At the r²SCAN+U level, ZnCr2O4 in Fd-3m shows a mean Bader basin volume (Zn) of 10.6 Å³, a mean Bader basin volume (Cr) of 7.6 Å³ and a mean Bader basin volume (O) of 11.6 Å³.

At the r²SCAN+U level, rhombohedral Mn<sub>7</sub>F<sub>16</sub> in R-3, #148 shows a mean Bader basin volume (Mn) of 9.4 Å³ and a mean Bader basin volume (F) of 14.0 Å³.

At the r2SCAN level, rhombohedral Ni<sub>8</sub>Mg<sub>2</sub>YSr in R3m, #160 shows a mean Bader basin volume (Sr) of 15.8 Å³, a mean Bader basin volume (Y) of 14.3 Å³, a mean Bader basin volume (Mg) of 6.2 Å³ and a mean Bader basin volume (Ni) of 16.3 Å³.

At the r²SCAN+rVV10 level, triclinic ZnH<sub>2</sub>F<sub>14</sub>As<sub>2</sub> in P-1, #2 shows a mean Bader basin volume (Zn) of 8.6 Å³, a mean Bader basin volume (As) of 5.1 Å³, a mean Bader basin volume (H) of 0.9 Å³ and a mean Bader basin volume (F) of 14.1 Å³.

At the r2SCAN level, CdRh2O4 in Fd-3m shows a mean Bader basin volume (Cd) of 17.2 Å³, a mean Bader basin volume (Rh) of 12.2 Å³ and a mean Bader basin volume (O) of 10.9 Å³.

At the r²SCAN+U level, monoclinic FeCoYb<sub>2</sub>O<sub>6</sub> in C2/m, #12 shows a mean Bader basin volume (Yb) of 12.3 Å³, a mean Bader basin volume (Co) of 7.0 Å³, a mean Bader basin volume (Fe) of 7.1 Å³ and a mean Bader basin volume (O) of 11.2 Å³.

According to r2SCAN, rhombohedral Au<sub>3</sub>Ag<sub>2</sub>F<sub>6</sub> in R-3c, #167 has a mean Bader basin volume (Ag) of 17.2 Å³, a mean Bader basin volume (Au) of 19.1 Å³ and a mean Bader basin volume (F) of 13.0 Å³.

According to r2SCAN, monoclinic MoV<sub>2</sub>O<sub>8</sub> in C2/m, #12 has a mean Bader basin volume (V) of 6.5 Å³, a mean Bader basin volume (Mo) of 8.4 Å³ and a mean Bader basin volume (O) of 14.0 Å³.

According to r2SCAN, monoclinic Au<sub>2</sub>Pt<sub>5</sub>La<sub>5</sub> in C2/m, #12 has a mean Bader basin volume (La) of 21.5 Å³, a mean Bader basin volume (Pt) of 27.9 Å³ and a mean Bader basin volume (Au) of 24.5 Å³.

At the r²SCAN+rVV10 level, orthorhombic NiTaSe<sub>5</sub> in Cmcm, #63 shows a mean Bader basin volume (Ni) of 10.4 Å³, a mean Bader basin volume (Ta) of 12.4 Å³ and a mean Bader basin volume (Se) of 25.4 Å³.

At the r²SCAN+rVV10 level, monoclinic C<sub>10</sub>H<sub>14</sub>FN<sub>5</sub>O<sub>5</sub> in P2<sub>1</sub>, #4 shows a mean Bader basin volume (C) of 6.7 Å³, a mean Bader basin volume (H) of 4.6 Å³, a mean Bader basin volume (O) of 16.8 Å³, a mean Bader basin volume (N) of 13.7 Å³ and a mean Bader basin volume (F) of 15.7 Å³.

According to r2SCAN, monoclinic In<sub>5</sub>Cu<sub>2</sub>Mg<sub>4</sub> in P2/m, #10 has a mean Bader basin volume (Mg) of 6.8 Å³, a mean Bader basin volume (Cu) of 23.5 Å³ and a mean Bader basin volume (In) of 30.5 Å³.

According to r²SCAN+rVV10, orthorhombic NH<sub>4</sub>TiOF<sub>3</sub> in Pma2, #28 has a mean Bader basin volume (N) of 14.4 Å³, a mean Bader basin volume (H) of 2.5 Å³, a mean Bader basin volume (Ti) of 6.6 Å³, a mean Bader basin volume (O) of 14.1 Å³ and a mean Bader basin volume (F) of 14.3 Å³.

At the r²SCAN+rVV10 level, rhombohedral PuY<sub>3</sub>K<sub>3</sub>S<sub>8</sub> in R-3m, #166 shows a mean Bader basin volume (K) of 21.4 Å³, a mean Bader basin volume (Y) of 14.5 Å³, a mean Bader basin volume (Pu) of 18.7 Å³ and a mean Bader basin volume (S) of 34.1 Å³.

According to r2SCAN, tetragonal Rh<sub>2</sub>SrSiAs in I4mm, #107 has a mean Bader basin volume (Sr) of 17.4 Å³, a mean Bader basin volume (Rh) of 19.4 Å³, a mean Bader basin volume (Si) of 15.2 Å³ and a mean Bader basin volume (As) of 21.1 Å³.

At the r²SCAN+rVV10 level, monoclinic TiY<sub>2</sub>Rb<sub>2</sub>Se<sub>6</sub> in C2/m, #12 shows a mean Bader basin volume (Rb) of 28.8 Å³, a mean Bader basin volume (Y) of 15.0 Å³, a mean Bader basin volume (Ti) of 10.0 Å³ and a mean Bader basin volume (Se) of 37.2 Å³.

At the r²SCAN+rVV10 level, RaLa2ZnS5 in I4/mcm shows a mean Bader basin volume (Ra) of 29.3 Å³, a mean Bader basin volume (La) of 20.3 Å³, a mean Bader basin volume (Zn) of 12.5 Å³ and a mean Bader basin volume (S) of 27.5 Å³.

According to r2SCAN, Au2InSb in Pm has a mean Bader basin volume (Au) of 23.4 Å³, a mean Bader basin volume (In) of 19.0 Å³ and a mean Bader basin volume (Sb) of 22.5 Å³.

At the r²SCAN+rVV10 level, orthorhombic GaBa<sub>2</sub>AsP in Pmmn, #59 shows a mean Bader basin volume (Ba) of 28.9 Å³, a mean Bader basin volume (Ga) of 20.2 Å³, a mean Bader basin volume (As) of 40.1 Å³ and a mean Bader basin volume (P) of 33.2 Å³.

According to r2SCAN, monoclinic Nb<sub>3</sub>PrO<sub>9</sub> in P2<sub>1</sub>/c, #14 has a mean Bader basin volume (Pr) of 16.8 Å³, a mean Bader basin volume (Nb) of 9.2 Å³ and a mean Bader basin volume (O) of 13.9 Å³.

According to r2SCAN, trigonal Mo<sub>2</sub>LaCsO<sub>8</sub> in P-3m1, #164 has a mean Bader basin volume (Cs) of 37.2 Å³, a mean Bader basin volume (La) of 19.8 Å³, a mean Bader basin volume (Mo) of 11.7 Å³ and a mean Bader basin volume (O) of 20.5 Å³.

At the r2SCAN level, rhombohedral Ga<sub>3</sub>Ir<sub>2</sub>Li<sub>3</sub> in R3m, #160 shows a mean Bader basin volume (Li) of 3.2 Å³, a mean Bader basin volume (Ir) of 26.6 Å³ and a mean Bader basin volume (Ga) of 15.1 Å³.

According to r2SCAN, orthorhombic In<sub>5</sub>Pd<sub>4</sub>Sr<sub>2</sub> in Fmmm, #69 has a mean Bader basin volume (Sr) of 20.7 Å³, a mean Bader basin volume (Pd) of 24.8 Å³ and a mean Bader basin volume (In) of 23.8 Å³.

According to r2SCAN, CsPr(CO3)2 in P-1 has a mean Bader basin volume (Cs) of 34.0 Å³, a mean Bader basin volume (Pr) of 16.9 Å³, a mean Bader basin volume (C) of 3.1 Å³ and a mean Bader basin volume (O) of 15.6 Å³.

At the r²SCAN+rVV10 level, cubic CaNa<sub>6</sub>Br<sub>8</sub> in Fm-3m, #225 shows a mean Bader basin volume (Na) of 9.5 Å³, a mean Bader basin volume (Ca) of 13.4 Å³ and a mean Bader basin volume (Br) of 42.2 Å³.

At the r2SCAN level, hexagonal CuY<sub>8</sub> in P-62m, #189 shows a mean Bader basin volume (Y) of 30.1 Å³ and a mean Bader basin volume (Cu) of 34.0 Å³.

According to r2SCAN, tetragonal La<sub>5</sub>Ge<sub>2</sub>Sb in I4/mcm, #140 has a mean Bader basin volume (La) of 27.8 Å³, a mean Bader basin volume (Ge) of 32.9 Å³ and a mean Bader basin volume (Sb) of 44.9 Å³.

According to r2SCAN, orthorhombic NbAlBa<sub>4</sub>O<sub>8</sub> in Cmmm, #65 has a mean Bader basin volume (Ba) of 22.9 Å³, a mean Bader basin volume (Al) of 3.5 Å³, a mean Bader basin volume (Nb) of 8.8 Å³ and a mean Bader basin volume (O) of 13.8 Å³.

At the r2SCAN level, orthorhombic NiTiB<sub>3</sub> in Cmcm, #63 shows a mean Bader basin volume (Ti) of 8.0 Å³, a mean Bader basin volume (Ni) of 9.7 Å³ and a mean Bader basin volume (B) of 7.9 Å³.

At the r2SCAN level, monoclinic Pb<sub>3</sub>P<sub>2</sub>O<sub>8</sub> in C2/c, #15 shows a mean Bader basin volume (Pb) of 22.2 Å³, a mean Bader basin volume (P) of 2.9 Å³ and a mean Bader basin volume (O) of 15.7 Å³.

According to r2SCAN, hexagonal PtYAs in P6<sub>3</sub>/mmc, #194 has a mean Bader basin volume (Y) of 14.8 Å³, a mean Bader basin volume (Pt) of 24.3 Å³ and a mean Bader basin volume (As) of 21.5 Å³.

At the r2SCAN level, Y2Ni3IrSi4 in P-4m2 shows a mean Bader basin volume (Y) of 14.1 Å³, a mean Bader basin volume (Ni) of 14.5 Å³, a mean Bader basin volume (Ir) of 22.9 Å³ and a mean Bader basin volume (Si) of 13.9 Å³.